PBE+D3(BJ) predicts that a two-dimensional (2D) nanosheet of WSSe (space group R3m) (layer count 5) has an average nearest-neighbor distance of 2.454 Å, a geometric thickness (center to center of the outermost atoms) of 28.35 Å and a mean interlayer spacing ⟨d⟩ of 6.271 Å.
PBE predicts that the (110) face of MnZn (space group Pm-3m) (17.0 Å thick layer) (remark: not the ground state) has an average nearest-neighbor distance of 2.587 Å, a height difference between the highest and lowest nuclei in the film of 15.08 Å and a shortest interatomic distance of 2.585 Å.
PBEsol predicts that a slab model of the (110) surface of Ga2Cu (thickness ≈ 10 Å, Pt substituted for the outermost Ga) has an average nearest-neighbor distance of 2.450 Å, a geometric thickness (center to center of the outermost atoms) of 8.586 Å and a substituent–host NN distance in the slab of 2.479 Å.
PBEsol gives the (11-20) face of Si9C (space group R3m) (3.7 Å thick layer) an average nearest-neighbor distance of 2.137 Å, a height difference between the highest and lowest nuclei in the film of 2.588 Å and a shortest interatomic distance of 1.814 Å.
PBE predicts that the (11-20) face of ordered CdS0.75Se0.25 (space group P3m1) (4.2 Å thick layer) has an average nearest-neighbor distance of 2.494 Å, a height difference between the highest and lowest nuclei in the film of 2.786 Å and a shortest interatomic distance of 2.476 Å.
PBEsol predicts that the (11-20) face of ordered InP0.2As0.8 (space group R3m) (8.6 Å thick layer) has an average nearest-neighbor distance of 2.593 Å, a height difference between the highest and lowest nuclei in the film of 7.067 Å and a shortest interatomic distance of 2.518 Å.
PBEsol predicts that the (110) surface of TaNbC2 (space group P4/mmm) (8.9 Å film) has an average nearest-neighbor distance of 2.127 Å, a height difference between the highest and lowest nuclei in the film of 6.774 Å and a shortest interatomic distance of 2.032 Å.
PBEsol gives the (11-20) face of ordered Sc0.5Ga0.5N (space group P3m1) (6.7 Å thick layer) an average nearest-neighbor distance of 1.927 Å, a height difference between the highest and lowest nuclei in the film of 5.235 Å and a shortest interatomic distance of 1.859 Å.
PBE gives the (11-20) face of AuAg3 (space group R-3m) (7.4 Å thick layer) an average nearest-neighbor distance of 2.844 Å, a height difference between the highest and lowest nuclei in the film of 5.738 Å and a shortest interatomic distance of 2.801 Å.
PBEsol gives the (11-20) face of BaAg2S2 (space group P-3m1) (6.5 Å thick layer) an average nearest-neighbor distance of 2.606 Å, a height difference between the highest and lowest nuclei in the film of 4.599 Å and a shortest interatomic distance of 2.476 Å.
PBEsol gives the (100) face of CoMoGe2 (space group P21) (4.8 Å thick layer) an average nearest-neighbor distance of 2.437 Å, a height difference between the highest and lowest nuclei in the film of 3.469 Å and a shortest interatomic distance of 2.352 Å.
PBEsol predicts that the (11-20) face of Sr2N (space group R-3m) (7.6 Å thick layer) has an average nearest-neighbor distance of 2.357 Å, a height difference between the highest and lowest nuclei in the film of 5.848 Å and a shortest interatomic distance of 2.321 Å.
PBEsol predicts that the (010) surface of Pt2GeSi (space group P21/m) (5.5 Å film) has an average nearest-neighbor distance of 2.402 Å, a height difference between the highest and lowest nuclei in the film of 3.844 Å and a shortest interatomic distance of 2.353 Å.
PBE gives the (11-20) surface of InAl2As3 (space group P3m1) (8.3 Å film) an average nearest-neighbor distance of 2.494 Å, a height difference between the highest and lowest nuclei in the film of 7.157 Å and a shortest interatomic distance of 2.448 Å.
PBEsol gives the (11-20) face of NiFe (space group P-6m2) (7.4 Å thick layer) an average nearest-neighbor distance of 2.411 Å, a height difference between the highest and lowest nuclei in the film of 6.100 Å and a shortest interatomic distance of 2.405 Å.
PBE predicts that a slab model of the (10-11) surface of Sb (thickness ≈ 11 Å, Ge substituted for the outermost Sb) has an average nearest-neighbor distance of 2.860 Å, a geometric thickness (center to center of the outermost atoms) of 8.707 Å and a substituent–host NN distance in the slab of 2.829 Å.
PBE gives the (10-10) face of 2H-AlN (5.4 Å thick layer) an average nearest-neighbor distance of 1.802 Å, a height difference between the highest and lowest nuclei in the film of 3.519 Å and a shortest interatomic distance of 1.780 Å.
PBE+D3(BJ) gives a two-dimensional (2D) nanosheet of MnBi2Se2Te2 (space group R3m) (1 layer thick) an average nearest-neighbor distance of 2.865 Å, a geometric thickness (center to center of the outermost atoms) of 10.46 Å and an a-axis lattice constant of 4.146 Å.
PBEsol gives the (110) face of ordered W0.5Mo0.5Ge2 (space group Cmme) (6.1 Å thick layer) an average nearest-neighbor distance of 2.505 Å, a height difference between the highest and lowest nuclei in the film of 5.538 Å and a shortest interatomic distance of 2.452 Å.
r²SCAN+D3(BJ) predicts that a sheet of Sn2GeSe6 (space group P-31m) (1 layer) has an average nearest-neighbor distance of 2.605 Å, a geometric thickness (center to center of the outermost atoms) of 3.093 Å and an a-axis lattice constant of 6.490 Å.
PBEsol predicts that the (11-20) face of MoN (space group P63/mmc) (5.7 Å thick layer) has an average nearest-neighbor distance of 2.067 Å, a height difference between the highest and lowest nuclei in the film of 4.084 Å and a shortest interatomic distance of 2.052 Å.
PBEsol gives the (010) face of CrFeAs2 (space group Pmc21) (6.0 Å thick layer) an average nearest-neighbor distance of 2.295 Å, a height difference between the highest and lowest nuclei in the film of 4.620 Å and a shortest interatomic distance of 2.245 Å.
r²SCAN+D3(BJ) predicts that a two-dimensional (2D) nanosheet of PbF4 (space group I4/mmm) (layer count 2) has an average nearest-neighbor distance of 2.036 Å, a geometric thickness (center to center of the outermost atoms) of 7.818 Å and a mean interlayer spacing ⟨d⟩ of 3.931 Å.
PBE+D3(BJ) gives a two-dimensional (2D) nanosheet of alpha-HfNBr (layer count 3) an average nearest-neighbor distance of 2.333 Å, a geometric thickness (center to center of the outermost atoms) of 23.15 Å and a mean interlayer spacing ⟨d⟩ of 8.628 Å.
PBE gives the (110) face of RbNaClI (space group P4mm) (6.5 Å thick layer) an average nearest-neighbor distance of 2.920 Å, a height difference between the highest and lowest nuclei in the film of 3.501 Å and a shortest interatomic distance of 2.641 Å.
PBEsol gives the (010) face of Pd7Se2 (space group P21/c) (8.0 Å thick layer) an average nearest-neighbor distance of 2.439 Å, a height difference between the highest and lowest nuclei in the film of 7.641 Å and a shortest interatomic distance of 2.378 Å.
LDA gives the (100) face of IrSbS (space group Pmn21) (7.7 Å thick layer) an average nearest-neighbor distance of 2.351 Å, a height difference between the highest and lowest nuclei in the film of 5.941 Å and a shortest interatomic distance of 2.208 Å.
PBE gives the (001) face of WGeSi (space group C2/m) (18.3 Å thick layer) an average nearest-neighbor distance of 2.619 Å, a height difference between the highest and lowest nuclei in the film of 17.20 Å and a shortest interatomic distance of 2.545 Å.
PBEsol predicts that the (11-20) face of ordered HgS0.5Se0.5 (space group P3m1) (6.4 Å thick layer) has an average nearest-neighbor distance of 2.509 Å, a height difference between the highest and lowest nuclei in the film of 4.645 Å and a shortest interatomic distance of 2.436 Å.
PBE+D3(BJ) gives a two-dimensional (2D) nanosheet of monoclinic InSe (layer count 4) an average nearest-neighbor distance of 2.691 Å, a geometric thickness (center to center of the outermost atoms) of 16.52 Å and a mean interlayer spacing ⟨d⟩ of 4.425 Å.
r2SCAN predicts that the (11-20) surface of alpha-NiS (space group P63/mmc) (5.1 Å film) has an average nearest-neighbor distance of 2.230 Å, a height difference between the highest and lowest nuclei in the film of 3.442 Å and a shortest interatomic distance of 2.213 Å.
PBE predicts that the (11-20) face of Ga3AlAs2Sb2 (space group P3m1) (10.5 Å thick layer) has an average nearest-neighbor distance of 2.520 Å, a height difference between the highest and lowest nuclei in the film of 9.237 Å and a shortest interatomic distance of 2.437 Å.